| formula | space group | system | theory | remark | result |
|---|---|---|---|---|---|
| tetragonal intermetallic Sc₂CoNiGa₁₀ | P4/mmm, No. 123 | neutral vacant gallium site (next to 7 Ga, 2 Ni and 2 Sc), simulation box of 28 atoms | r²SCAN | - | average outward breathing displacement of the defect's nearest neighbours -0.037 Å; largest displacement of a host atom 0.399 Å |
| tetragonal vanadium ruthenium silicide (VRu₃Si₂) | P4/mmm, No. 123 | (110) surface plane, thickness t = 8.2 Å | r²SCAN | doubtful: it includes the strain energy of another functional's geometry | specific surface energy 2.02 J/m^2 |
| Sb₂SSeTe | - | two-dimensional (2D) nanosheet | HSE06 | doubtful: the cell's symmetry or starting geometry may have kept it from a lower structure | conduction band minimum below the vacuum level 4.84 eV |
| Sr2RuRhO6 | R-3 | neutral H interstitial, 30-atom cell | r2SCAN50 | - | M_tot per cell 8 μ_B; largest local spin magnetic moment μ_spin 2.323 μ_B |
| tetragonal scandium iron phosphide (ScFe₄P₂) | P4₂/mnm, No. 136 | platinum atom occupying an iron lattice site, on 1 of 16 sublattice sites | optB86b-vdW | doubtful: it includes the strain energy of another functional's geometry | substitution energy -0.04 eV |
| Ga4NP2As | P-4m2 | - | LDA | - | calculated widest band gap in the vicinity of the Fermi level 0.236 eV; calculated energy gap between occupied and unoccupied states 0.236 eV |
| monoclinic intermetallic Nb₆Mo | C2/m, No. 12 | - | optB88-vdW | - | calculated band gap E_g 0.00 eV |
| intermetallic ThAu₂In | - | film with its surfaces parallel to the (110) planes, about 12 Å thick, with silver in place of the outermost gold | HSE06 | - | work function 3.88 eV |
| rhombohedral lanthanum gallate | - | cadmium atom occupying a lanthanum lattice site, on 1 of 8 sublattice sites | r²SCAN | - | largest local spin magnetic moment μ_spin 0.070 μ_B |
| tetragonal intermetallic VPt₁₂Au₃ | P4/mmm, No. 123 | - | PBEsol+DMFT | - | maximum long-time d-shell magnetic moment in the paramagnetic phase 0.587 μ_B; largest instantaneous d-electron local moment 1.935 μ_B |
| monoclinic W₃NbS₃Se₅ | Cm, No. 8 | neutral vacant selenium site (site 5 of 5), simulation box of 24 atoms | vdW-DF-cx | - | density of states N(E) averaged over approximately E_F ± 0.4 eV 0.203 states/eV per atom |
| cubic intermetallic ThPdPb | F4̄3m, No. 216 | platinum atom occupying a palladium lattice site, on 1 of 8 sublattice sites | r²SCAN | - | length of lattice vector a 6.843 Å; mean distance between the dopant and its 8 nearest neighbours 2.969 Å; volume change per atom 0.149 % |
| trigonal Ga₃In₃P₅As | P3m1, No. 156 | neutral vacant phosphorus site (site 4 of 5), 36-atom supercell, referenced to the pure elements | GGA-PBEsol | - | energy of formation 2.34 eV |
| SrRhCoSi2 | I-4m2 | neutral Co vacancy, 25-atom cell | AM05 | - | density of states N(E) averaged over approximately E_F ± 0.4 eV 0.454 states/eV per atom |
| hexagonal ordered InSe₀.₅S₀.₅ | P6₃mc, No. 186 | two-dimensional (2D) nanosheet, 1L | rVV10 | - | cleaving energy 0.32 J/m^2 |
| orthorhombic Ti₂HfSiO₈ | Cmm2, No. 35 | (100) surface plane, thickness t = 9.6 Å | r2SCAN+D3(BJ) | - | conduction band minimum below the vacuum level 6.02 eV |
| orthorhombic intermetallic Hf₃TiZn | Cmcm, No. 63 | - | PET-MAD-S 1.6 (machine-learned potential) | - | ΔE_f -0.06 eV atom⁻¹ |
| monoclinic intermetallic La₄RuAu | C2/c, No. 15 | (010) surface plane, thickness t = 12.7 Å | r²SCAN | - | mean nearest-neighbour (NN) spacing 2.939 Å; separation of the film's two opposite outermost atomic planes 10.75 Å; shortest interatomic distance 2.793 Å |
| hexagonal intermetallic Sc₃Pt₂Ag₃ | P6̄2m, No. 189 | - | GGA-PBEsol | - | compression modulus 111 GPa |
| KMgSbCl6 | P312 | - | r²SCAN | - | C44 7.89 GPa; Poisson's ratio ν_H in the Hill approximation 0.323; polycrystalline longitudinal sound velocity 3.267 km s⁻¹; speed of sound (shear waves, polycrystal) 1.669 km s⁻¹; θ_D from elastic constants 179.7 K |
| D03 AlCu₃ | - | bismuth atom occupying an aluminum lattice site, with 12.5% bismuth | r²SCAN | - | length of lattice vector a 5.853 Å; mean distance between the dopant and its 8 nearest neighbours 2.663 Å; volume change per atom 3.707 % |
| monoclinic GaIn₂TeSe₂ | Cm, No. 8 | two-dimensional (2D) nanosheet, 2 layers thick | HISS | - | calculated band gap E_g 1.99 eV |
| ZnSb2 | P21/c | (001) surface, 12.9 Å film | r2SCAN+D3(BJ)+SOC | doubtful: it includes the strain energy of another functional's geometry | specific surface energy 0.62 J/m^2 |
| tetragonal intermetallic Sc₃Pd₂Zn | P4/mmm, No. 123 | - | HSE06 | doubtful: it includes the strain energy of another functional's geometry | ΔE_f -0.84 eV atom⁻¹ |